{"formula": "WSe2, doped with 10^19.9 cm⁻³ Ta, grown at 500 °C with anion share 0.6", "xc": "HSE06 defect energies in mass action", "remark": "an upper limit", "log10 of the number of compensating elementary charges per cm³": 12}
{"formula": "SnO (dopant: Na, doping density: 10^19.6/cm³, growth: 400 °C at anion share 1)", "xc": "Our DFT code (r2SCAN)", "remark": "an upper limit", "log10 of the number of compensating elementary charges per cm³": 12}
{"formula": "GeSi grown at 600 °C with 50% Si and Ga doping of 10^20.22 cm⁻³", "xc": "Our DFT code (r2SCAN)", "remark": "an upper limit", "log10 of the number of compensating elementary charges per cm³": 12}
{"formula": "SnS (dopant: Na, doping density: 10^18.6/cm³, growth: 290 °C at anion share 1)", "xc": "VASP (PBEsol with hybrid band edges)", "remark": "an upper limit", "log10 of the number of compensating elementary charges per cm³": 12}